Calculated properties

At the G0W0 from r2SCAN, before the exciton level, Al2CTe in I-42d shows a theoretical fundamental gap from G0W0 without electron–hole interaction of 1.71 eV.
According to G0W0 from r2SCAN, before the exciton, Sn3Ti2O10 in Cmm2 has a theoretical fundamental gap from G0W0 without electron–hole interaction of 3.88 eV.
According to G0W0 from r2SCAN, before the exciton, AsPO5 in P2_12_12_1 has a theoretical fundamental gap from G0W0 without electron–hole interaction of 5.91 eV.
According to G0W0 from r2SCAN, before the exciton, BaZr(BO3)2 (barium zirconium borate) in R-3c has a theoretical fundamental gap from G0W0 without electron–hole interaction of 7.15 eV.
According to G0W0 from r2SCAN, before the exciton, β-aluminium titanate in Cmcm has a theoretical fundamental gap from G0W0 without electron–hole interaction of 5.84 eV.
At the G0W0 from r2SCAN, before the exciton level, MgKSb in P4/nmm shows a theoretical fundamental gap from G0W0 without electron–hole interaction of 2.37 eV.
According to G0W0 from r2SCAN, before the exciton, SrGa12O19 (strontium hexagallate) in P6_3/mmc has a theoretical fundamental gap from G0W0 without electron–hole interaction of 4.83 eV.
According to G0W0 from r2SCAN, before the exciton, Zn2MgSe3 in Cc has a theoretical fundamental gap from G0W0 without electron–hole interaction of 3.27 eV.